DFT (r2SCAN) gives NbMoF6 (R-3) (on the lattice of VMoF6) a density of states within about 0.2 eV of the Fermi level of 0.903 states/eV per atom, a spin polarisation near the Fermi level of -100 % and a largest spin moment on one atom of 2.426 μB.

DFT (PBEsol) predicts that Fe4Pt5Ni (P4/mmm) has a volume of 13 Å³/atom.

PBEsol+DMFT predicts that MgLaNi2Ga2 (P-3m1) (+2.4% biaxial strain in the (0001) plane) has a largest lasting moment of a d shell in the paramagnet of 0.058 μB, a largest instantaneous moment of a d shell of 0.975 μB and a mass enhancement of the quasiparticles of 1.164.

LAK predicts that CSe2 (P4_2/mnm) (+0.75% shear strain between [110] and [001]) (remark: doubtful) has a hole mass (harmonic mean over directions) of 0.935 m_e.

DFT (r2SCAN) gives Ba2BiTaO6 (R-3) (remark: doubtful: it includes the strain energy of another functional's geometry) an energy relative to the Fm-3m structure of -14.16 meV/atom.

EAM (force field) gives Pt3Cu7 (Amm2) a bulk modulus of 150 GPa.

DFT (r2SCAN) gives InB2NSb2 (P3m1) (on the lattice of GaB2NSb2) a density of states within about 0.2 eV of the Fermi level of 0.065 states/eV per atom, a shear modulus (Hill average) of 67.40 GPa, a Young's modulus (Hill average) of 175.0 GPa, an elastic constant C11 of 259.4 GPa, an elastic constant C12 of 92.38 GPa and an elastic constant C13 of 72.98 GPa.

DFT (r2SCAN) gives Co2PtGaGe (Amm2) (at 6 GPa) a magnetic moment of 0.0 μB/atom.

DFT (r2SCAN) gives IrPb2 (Fm-3m) a volume of 24 Å³/atom.

PBEsol+DMFT predicts that Mn2Mo3Pt2Ni3 (P4/mmm) has a largest lasting moment of a d shell in the paramagnet of 3.534 μB and a largest instantaneous moment of a d shell of 3.697 μB.

TASK predicts that CsNa2AsO4 (I-42m) (remark: doubtful) has a hole mass (harmonic mean over directions) of 2.027 m_e.

SG4 predicts that Au2Al2SeTe3 (C2) has a volume of 28 Å³/atom.